DFT results

At the r2SCAN level, Li₃In₂CoO₆ (No. 12) (remark: doubtful) shows an effective mass of electrons of 2.06 m0.
At the GFN1-xTB (tight binding) level, Si₂CN₄ (No. 41) (+2% biaxial strain in (001), no Poisson relaxation) shows an effective mass of electrons of 1.51 m0.
According to PBEsol, W₂MoO₉ (No. 65) (remark: doubtful: the gap is so narrow that the bands may be inverted) has an effective mass of electrons of 0.23 m0.
At the PBEsol level, SrGa2Se4 (Cccm) (+1.2% biaxial strain in the (010) plane) shows an effective mass of electrons of 0.36 m0.
According to rSCAN, ScInN₂ (No. 123) has an effective mass of electrons of 0.14 m0.
According to rev-vdW-DF2, WMo3S3Te5 (Pm) (+1.6% biaxial strain in the (001) plane, other dimensions held) has an effective mass of electrons of 0.66 m0.
At the PBEsol level, corundum-type Mg₄Ta₂O₉ (biaxially strained by -2.4% in the (112̄0) plane) shows an effective mass of electrons of 0.96 m0.
According to mBJ, CaMgNF (No. 119) has an effective mass of electrons of 0.41 m0.
According to PBE+D3(BJ), AgH4GaO4 (P2/m) (at 1 GPa) (remark: doubtful: the differences between the cells may be largely numerical noise or rounding) has an effective mass of electrons of 0.37 m0.
At the PBE+D3(BJ) level, WMoS₂Se₂ (No. 8) (remark: doubtful) shows an effective mass of electrons of 0.59 m0.
At the LDA level, Si₅GeN₈ (No. 6) (+3% biaxial strain in (001), no Poisson relaxation) shows an effective mass of electrons of 0.51 m0.
According to r²SCAN+rVV10, HfSnS₃Se (No. 156) (uniaxial strain ∥ [11̄00]: +2.4%, transverse dimensions constant) has an effective mass of electrons of 0.48 m0.
According to GFN1-xTB (tight binding), GeSi₂N₄ (No. 6) (-0.8% axial strain in the [001] direction) has an effective mass of electrons of 0.86 m0.
According to PBE, VCoSi (No. 216) has an effective mass of electrons of 0.37 m0.
According to TPSS, Ta3SbO10 (Pm) (remark: doubtful) has an effective mass of electrons of 1.24 m0.
According to PBEsol+D3, CdZnSe₂ (No. 156) has an effective mass of electrons of 0.08 m0.
According to PBE, Mg₂SrSn₂S₅ (No. 139) (remark: doubtful: the gap is so narrow that the bands may be inverted) has an effective mass of electrons of 0.10 m0.
At the LDA level, InAl2GaAs3Sb (P1) (P1 order with 58% unlike pairs) shows an effective mass of electrons of 0.04 m0.
At the mBJ level, Ga₄TeSeS₂ (No. 40) shows an effective mass of electrons of 0.50 m0.
According to PBE+D3(BJ), Ga₂Al₂SbAs₃ (No. 8) has an effective mass of electrons of 0.06 m0.
At the PBEsol level, 2H-SiC (P63mc) (-0.5% uniaxial strain along [0001]) shows an effective mass of electrons of 0.35 m0. Measurements on unstrained SiC (alpha, wurtzite, P63mc) find an electron mass of 0.6 m_e (300 K).
At the LDA level, WMoS₂Te₂ (No. 8) (biaxially strained by +0.75% in the (100) plane) shows an effective mass of electrons of 0.52 m0.
At the PBEsol level, a two-dimensional structure of cadmium sulfide shows an effective mass of electrons of 0.50 m0.
According to PBE, InAl2PAs2 (Imm2) has an effective mass of electrons of 0.09 m0.